When Au8Sn (space group I4/mmm, No. 139) is calculated with r2SCAN meta-GGA, the electronic density of states near the Fermi level (within about 0.2 eV) is 0.284 states/eV per atom.

We ran MGGAC on Rb4NaAgLi2Te4 (space group I-42m, No. 121) and found that its electron effective mass m* is 0.30 m₀.

When a neutral Y vacancy (site 1 of 2) in YHBrI (space group P-6m2, No. 187) (32-atom cell) is calculated with vdW-DF2 (remark: doubtful: the moment doesn't fit the electron count, so bands are partly filled on this k-mesh), the net spin magnetization integrated over the cell is 0.770 Bohr magnetons and the maximum local spin moment is 0.077 Bohr magnetons.

We ran DFT-LDA on substitutional Al on the Si site in YRh4Si2 (space group P42/mnm, No. 136) (1 in 8) and found that its electronic density of states near the Fermi level (within about 0.4 eV) is 0.690 states/eV per atom.

When Zr2Ti3Ni2(110) surface (space group C2/m, No. 12) (14.3 Å film) is calculated with DFT-LDA (remark: doubtful: it includes the strain energy of another functional's geometry), the surface energy γ is 2.6 J/m².

When a (100)-cut slab of Zr2Ge (about 8 Å thick, with Sb for the outermost Ge) is calculated with HSEsol, the electronic density of states near the Fermi level (within about 0.2 eV) is 0.794 states/eV per atom.

We ran vdW-DF2 on CaBi2S4 (space group R-3m, No. 166) and found that its electron effective mass m* is 0.29 m₀.

When Ti5W (space group Cmmm, No. 65) is calculated with HSE06 hybrid DFT, the calculated energy gap is 0.0 eV.